* aqueous speciation reaction [TaO(OH)3(H2O)2] + C5H9NO4 = [Ta(C5H8NO4)(OH)4(H2O)] + H2O, ligand, in any protonation state: L-glutamate: LC-ωPBE-D3(BJ)/SMD//B3LYP-D4 with no outer waters (remark: not checked against measurements, and ωB97M-V/SMD's mean absolute error on binding constants is 9.3 log units) logarithm of the equilibrium constant (log_10 K) at 25 °C 4.3
* zinc-blende InP (space group F-43m), C on P's site next to P on In's site, charge -1, C3v symmetry, local vibrational mode: the 4th highest of 6, in a phonon gap: r²SCAN (remark: its lab check passed, but had no case like this) harmonic vibrational frequency shift on substituting ¹³C for the defect's ¹²C -0.4 cm^-1
* amorphous multicomponent oxide with In, Ga and Zn cations in a mole ratio of 4:1:1, O atom (bonded to 3 In and 1 Zn; 2.83 Å from the defect) at interstitial H (charge -1; as a hydroxyl; nearest metals In at 2.5 Å, In at 2.5 Å, Zn at 2.5 Å, In at 2.8 Å and In at 3.0 Å): HSE06 on r2SCAN geometries (remark: such values missed their lab check; a learned potential made the glass; metals trap two of the electrons, and in HSE06 such forms are almost never as stable as charge +1; includes a lasting rearrangement of the glass) ¹⁷O QCC (C_Q) 3.70 MHz
* amorphous In-Ga oxide (In:Ga = 3:1), In atom (bonded to 5 O; 3.73 Å from the defect) at interstitial H (charge -1; as a hydroxyl; nearest metals In at 2.3 Å, In at 2.4 Å, In at 2.7 Å, In at 2.9 Å and In at 2.9 Å): HSE06 on r2SCAN geometries (remark: such values missed their lab check, which had only other elements; a learned potential made the glass; metals trap two of the electrons, and in HSE06 such forms are almost never as stable as charge +1) QCC C_Q for In-115 297 MHz
* Ag (space group Fm-3m), P on Ag's site at the 1/2⟨110⟩ edge dislocation, Burgers vector 1/2⟨110⟩, line along ⟨112⟩, glide plane (111), one defect per 9.9 Å of line: GGA-PBEsol (remark: the same calculation in r2SCAN missed its lab check) Eb to the dislocation, positive if attractive 0.25 eV
* m-O2Zr, nitrogen dopant on an oxygen site, O sublattice position coordinated by 3 Zr atoms, mean separation 2.09 Å, total spin magnetization 1 μB (charge state +2), 0 μB (charge state +1), metastable state of the +1 defect: DD-r2SCAN (remark: it has rearranged away from the named sites; one charge is never the lowest (negative U); such values missed their lab check) vertical emission energy for radiative electron capture at charge state +2 2.09 eV, vertical photoionisation energy for electron release from charge state +1 5.18 eV
* β-Ga2O3, calcium–lithium complex (Ca_Ga–Li_i), most stable geometry for each charge state: HSEsol (remark: not checked against measurements) trap level Et − Ev (+1/0) 0.45 eV, pressure derivative of the (+1/0) level position above the valence-band maximum 10 meV/GPa, pressure dependence of the (+1/0) level depth below EC, d(EC − ET)/dP 35 meV/GPa
* (-111)-oriented monoclinic HfO2 with a hydroxylated surface holding 2.3 terminal OH, 2.3 bridged OH and 2.3 H2O per square nanometre, surface O atom (bonded to H and Hf, and to Hf of the adsorbate; accepting an H bond from O; level with the adsorbate-free surface's top heavy atom) beside intact adsorbed HfCl4, surface concentration Γ = 0.76 nm⁻²: r2SCAN+rVV10 (remark: a bond of the surface opens) d(O–H) 0.97 Å, d(O–Hf) 2.22 Å, oxygen–hafnium bond distance to the adsorbate 2.16 Å, H-bond distance as acceptor, measured to the H on the donor O 1.74 Å
* dissociation of adsorbed Al(CH3CH(CH2)CH3)3 into Al(CH3CH(CH2)CH3)2* plus CH3CH(CH2)CH3* on mixed Al/Ni-terminated NiAl(110) preloaded with 7.3 CO per square nanometre, in-plane cell area 1.64 nm²: harmonic transition-state theory on r2SCAN+rVV10//rev-vdW-DF2 (remark: the same calculation in rev-vdW-DF2 missed its lab check on clean surfaces' barriers; it may split as it lands; the barrier may be far too high, as the top wasn't joined to the reactant; no saddle, as the path falls straight to the products; may be too fast, as any rise to the separated fragments isn't counted) base-10 logarithm of the forward reaction rate constant in s⁻¹ at 200 °C 2.7, base-10 logarithm of the forward reaction rate constant in s⁻¹ at 300 °C 4.2, base-10 logarithm of the forward reaction rate constant in s⁻¹ at 400 °C 5.2
* SiH3SiHSiH3* on Si-terminated Mo3Si(110) precovered with 8.9 Si*/nm², in-plane cell area 1.35 nm²: RPBE//rev-vdW-DF2 (remark: the same calculation in rev-vdW-DF2 missed its lab check on clean surfaces) ΔEf [SiH4(g)/H2(g) reference] -0.20 eV
* HfO4Zr (space group Pc), yttrium–yttrium complex (Y_Hf–Y_Zr), polar orthorhombic phase, Hf and Zr in alternate (001) planes, charge -1, spin 1/2, about C1 symmetry, nucleus: O with 1 Hf at 2.06 Å, 1 Zr at 2.11 Å and 2 Y at 2.20 to 2.98 Å, 2.66 Å from the atom with the most spin: PBEsol on HSE06 geometries (remark: this charge is never the stable one) ¹⁷O A_iso -7.24 MHz, ¹⁷O anisotropic hfi parameter (A∥ − a)/2 -13.5 MHz, nuclear quadrupole coupling constant of ¹⁷O 1.66 MHz, Voronoi spin population of the atom 0.087 electrons
* zircon-type O4SiZr, aluminum–fluorine complex (Al_Si–F_O), charge -1, spin 1/2, about Cs symmetry, nucleus: O with 1 Si at 1.62 Å and 2 Zr at 2.14 to 2.27 Å, 2.27 Å from the atom with the most spin: PBEsol on HSE06 geometries ¹⁷O A_iso 1.39 MHz, ¹⁷O anisotropic hfi parameter (A∥ − a)/2 -0.26 MHz, nuclear quadrupole coupling constant of ¹⁷O -2.68 MHz, Voronoi spin population of the atom 0.005 electrons